When HfTaC2 (P4/mmm) is calculated with LDA (remark: without LO-TO splitting), the highest optical phonon frequency at Γ is 659 1/cm.
When WSe3 (Pm-3m) is calculated with r²SCAN, the B_0 is 82 GPa.
When CuAl2Se4 (Fd-3m) is calculated with PBE (remark: doubtful), the mean density of states in a window of roughly ±0.4 eV centred on E_F is 0.479 states/eV per atom.
We ran vdW-DF on GaAlInScO6 (R3) (-2.25% biaxial strain in the (0001) plane, other dimensions held) (remark: doubtful) and found that its m_h* (harmonic average over directions) is 2.027 m_0.
When HfZrNbS6 (P3m1) is calculated with PBE+D3(BJ), the cell volume per atom is 20.5 Å³ per atom.
When Ba3HfZr2O9 (P4/mmm) is calculated with PBE, the theoretical lowest direct bandgap is 3.434 eV.
We ran HSE06@PBE on HfO2 (P3121) (+1.5% shear strain between [11-20] and [1-100]) and found that its theoretical electronic band gap is 6.02 eV. In the lab, HfO2 (phase not stated) shows a band gap of 5.6 eV (approximate, gate dielectric).
We ran PET-MAD-S 1.6 (machine-learned potential) on Na3F2Cl (Immm) (Imm2 order) and found that its cell volume per atom is 15.6 Å³ per atom.
We ran PET-OMat-S (machine-learned potential) on HfZr3N4 (C2/m) (remark: without LO-TO splitting) and found that its highest optical phonon frequency at Γ is 503 1/cm.
When GeSi2N4 (Imma) (-1.2% uniaxial strain along [100]) is calculated with PBE0@PBE, the theoretical electronic band gap is 3.94 eV.
When AgW2 (Fmmm) is calculated with EAM (force field) (remark: without LO-TO splitting), the highest optical phonon frequency at Γ is 200 1/cm.
When BaAl2TiO6 (P4/mmm) (on the lattice of BaAl2HfO6) is calculated with PBE, the electron band mass is 0.98 m_0.
When gamma-Ca2SiO4 (Pnma) (-1.5% biaxial strain in the (001) plane) is calculated with r²SCAN, the theoretical electronic band gap is 4.83 eV.
We ran PBEsol on NbTa2TiN4 (P2/m) (at 6 GPa) and found that its mean density of states in a window of roughly ±0.2 eV centred on E_F is 0.421 states/eV per atom.
We ran LDA (VWN) on Pb3Pd2 (P-3m1) and found that its mean density of states in a window of roughly ±0.2 eV centred on E_F is 0.447 states/eV per atom.
When Mg2GeSiO6 (R3) is calculated with r²SCAN (remark: doubtful: it includes the strain energy of another functional's geometry), the formation enthalpy is -2.69 eV atom⁻¹.